DFT results

Boltzmann equation in r2SCAN predicts that beryllium aluminum boride (BeAlB) [F-43m] (temperature: 300, grain: 20) (remark: without scattering by electrons) has a BTE-calculated mean phonon thermal conductivity κph at 300 K using the r²SCAN functional of 29.19 W/(m K), a lowest directional κL at 300 K (r2SCAN, phonon BTE) of 29.19 W/(m K), a ratio of maximum to minimum directional lattice thermal conductivity at 300 K from the Boltzmann transport equation with the r2SCAN functional of 1.00 and an isotropically averaged lattice contribution to the thermal conductivity for a crystallite size of 20 nm at 300 K (DFT, r2SCAN) of 9.4 W/(m K).

PBEsol predicts that Tb2MgCu6Al9 [P6/mmm] has a formation enthalpy of -0.39 eV/atom.

r2SCAN+rVV10 gives Li3InBi2 intermetallic [I-42d] a highest Γ-point phonon frequency without LO–TO splitting of 317 1/cm, a position of the strongest IR band of 210 1/cm, a strength of the most intense infrared absorption line normalised to the summed strength of all lines of 32 %, a band strength A of the most intense infrared absorption of 691 km/mol per formula unit and a summed intensity of all IR-active modes per unit volume of 14.12 km/mol per Å³.

r2SCAN+rVV10 gives Nb3TeIBr3Cl3 [Cm] a calculated band-gap energy of 0.79 eV.

perturbation theory (r2SCAN) predicts that lead tin selenide (PbSn3Se4) [Pm] (temperature: 900, bands: hse06, carriers: electrons, doping: 19) has an ion-clamped dielectric constant passed to AMSET of 14.8.

r2SCAN+rVV10 predicts that the (201) surface of cesium nickel telluride (Cs2NiTe2) [Cmmm] (no spin) has a surface energy σ of 0.35 J/m^2.

r2SCAN+rVV10 gives magnesium tin antimonide (Mg7Sn2Sb2) [R-3m] a magnetic moment of 0.00 Bohr magnetons per atom.

Boltzmann equation in PET-OMat, on a structure that the potential relaxed and DFT didn't gives yttrium copper oxide (Y3CuO6) [P-1] (temperature: 300) an off-diagonal fraction κOD/κL at 300 K (phonon Boltzmann transport, MLFF) of 7.35 %, a Γ_4ph/Γ_total of heat-carrying modes (300 K, BTE, ML potential) of 5.5 %, a phonon mean free path at 50% cumulative lattice thermal conductivity at 300 K (BTE, machine-learning potential) of 44.6 nm, a lattice contribution to the a-axis thermal conductivity at 300 K (MLFF + BTE) of 6.24 W/(m K), a lattice contribution to the thermal conductivity along b at 300 K (Boltzmann transport, ML interatomic potential) of 5.66 W/(m K) and a lattice contribution to the c-axis thermal conductivity at 300 K from Boltzmann transport theory with a machine learning potential (MLP) of 5.24 W/(m K).

r²SCAN gives vanadium dioxyfluoride (VO2F) [Cc] a G-modulus of 43 GPa and a modulus of elasticity in tension of 87 GPa.

r²SCAN gives Rb20Ge5O4 [I222] a maximum local magnetic moment of 0.05 μ_B, a magnetic polarization J of 0.01 T and an abs(P(EF)) of 5 %.

anisotropic Eliashberg theory in r2SCAN predicts that Y3CS [C2/m] (spin-orbit: if heavy) has an anisotropic Eliashberg Tc (r2SCAN, with any spin-orbit correction) of 0.0 K.

r2SCAN+rVV10 gives barium nickel carbide (BaNiC2) [P4_1] a cell volume per atom of 15.4 Å³/atom.

strained cells' levels (r2SCAN, without spin-orbit coupling) predicts that alpha-tin monosulfide [Pnma] (temperature: 600, bands: hse06, carriers: holes, doping: 19) has a deformation potential constant for holes of 4.9 eV.

r²SCAN predicts that Sc2ReRu intermetallic [Fm-3m] has a bulk modulus K of 153 GPa.

r2SCAN+rVV10 predicts that the (01-12) surface of S [R-3] has a surface energy σ of 0.16 J/m^2.

r²SCAN predicts that aluminum zirconium nitride (AlZr6N8) [P3m1] has a bulk modulus K of 195 GPa.